Calculated properties

crystal; system; functional; average adsorbate–substrate Ag–Ag bond length [angstrom]
fcc Ag(111) with one adsorbed Ag atom per cell; A = 117 Å² per surface cell; r2SCAN meta-GGA; 2.72